At the r2SCAN level, zirconium-site lead in Al$_{4}$Zr$_{2}$C$_{5}$ (R$\bar{3}$m, rhombohedral) (1 in 6) shows a lattice constant a of 3.356 Å, a lattice constant c of 41.26 Å, a mean distance from the doped site to its 6 nearest neighbours of 2.481 Å and a change in volume per atom of 1.437 %. According to PBEsol, Si substituting for N (site 1 of 3) in Ga3AlN3P (Pm) (1 in 12) has a substitution energy of 3.76 eV. According to r2SCAN+rVV10, neutral carbon at an interstitial site in Cu$_{2}$Ni$_{3}$Ge$_{2}$ (R$\bar{3}$m, rhombohedral) (28-atom cell, from the pure elements) has a formation energy of 2.88 eV. According to PBEsol, a neutral vacancy on the barium sublattice in BaHAt (P4/nmm, tetragonal) (24-atom cell) has a calculated widest gap near the Fermi level of 2.502 eV and a calculated gap between filled and empty levels of 0.000 eV. According to HSE06, barium-site magnesium (20-fold site) in orthorhombic barium orthosilicate (1 in 8) has a calculated widest gap near the Fermi level of 5.509 eV and a calculated gap between filled and empty levels of 5.509 eV. At the PBEsol level, Ti$_{4}$PdPt$_{3}$ (Fmm2, orthorhombic) shows a calculated band gap of 0.00 eV. According to SCAN, platinum-site gold in MgLaPt (P4/nmm, tetragonal) (1 in 8) has a density of states within about 0.4 eV of the Fermi level of 0.667 states/eV per atom. According to LDA, GeSi$_{8}$C$_{3}$ (Pmm2, orthorhombic) has a density of states within about 0.4 eV of the Fermi level of 0.110 states/eV per atom.